SrPbTi2O6 [P4/mmm, no. 123], +2% biaxial strain in the (001) plane by PBEsol (remark: doubtful) => reciprocal of the direction-averaged inverse hole effective mass 1.633 m0
Ba2PbTiO6 [P4/mmm, no. 123], at 8 GPa by PBE => reciprocal of the direction-averaged inverse hole effective mass 1.198 m0
high quartz (silicon dioxide), +2% biaxial strain in the (10-10) plane, other dimensions held by r²SCAN (remark: doubtful) => reciprocal of the direction-averaged inverse hole effective mass 2.742 m0
Mg2SiGeO6 [Cm, no. 8], +3.38% shear strain between [010] and [100] by PBEsol (remark: doubtful) => reciprocal of the direction-averaged inverse hole effective mass 2.401 m0
Sc3AlIn2N6 [C2/m] by LDA => reciprocal of the direction-averaged inverse hole effective mass 0.319 m0
potassium iodide [Pm-3m, no. 221], +2.4% biaxial strain in the (110) plane by LDA => reciprocal of the direction-averaged inverse hole effective mass 0.784 m0, strain energy 3.695 meV/atom, mean in-plane normal stress in the tension-positive convention 0.652 GPa
ScPb2NbO6 [Pmm2, no. 25], -1% biaxial strain in the (010) plane by PBEsol (remark: doubtful) => reciprocal of the direction-averaged inverse hole effective mass 0.502 m0
Cu8O3S [P-42m, no. 111], +2% uniaxial strain along [110] by PBE => reciprocal of the direction-averaged inverse hole effective mass 0.338 m0